Computed values

Compound  Case  Theory  Remark  Result
reaction RuCp2* → Ru(Cp)* + (Cp)* on Ru(10-15)  -  harmonic transition-state theory on r2SCAN+rVV10//rev-vdW-DF2  the same calculation in rev-vdW-DF2 missed its lab check on barriers; an adsorbate's ring lies on the surface, and has nearly left its metal; DFT didn't follow the whole path  log10 of the reverse rate coefficient in s⁻¹ per surface site at 300 °C, for unit coverages of the reacting species -3.4
reaction Rh(acac)(cod)* → Rh(cyclo[CH2CH2CHCHCH2CHCHCH])(acac)* + H* on Rh(211)  acac: acetylacetonate, cod: 1,5-cyclooctadiene  harmonic transition-state theory on RPBE//rev-vdW-DF2  an adsorbate's ring lies on the surface, and has nearly left its metal  log10 of the reverse rate coefficient in s⁻¹ per surface site at 300 °C, for unit coverages of the reacting species 0.5
Si3H8* → SiH3SiH2SiH2* + H* on the Si-terminated Mo3Si(110) surface with 3.7 N(CH3)2/nm² preadsorbed  1.35 nm² cell  harmonic transition-state theory on r2SCAN+rVV10//rev-vdW-DF2  the same calculation in rev-vdW-DF2 missed its lab check on clean surfaces' barriers; the layer rearranges into a higher form than its reference, and a lower one may exist; the search may have missed a lower arrangement of the layer  log10 of the reverse rate coefficient in s⁻¹ per surface site at 300 °C, for unit coverages of the reacting species 7.6; log10 of the unblocked reaction probability per gas-surface encounter at 300 °C (no blocking by the layer) 0.0
the reaction HCOOH* → CHOH* + O* on Ir(111) precovered with 1.9 hfac per nm²  1.61 nm² cell, hfac: hexafluoroacetylacetonate  harmonic transition-state theory on RPBE//rev-vdW-DF2  -  log10 of the reverse rate coefficient in s⁻¹ per surface site at 300 °C, for unit coverages of the reacting species 6.9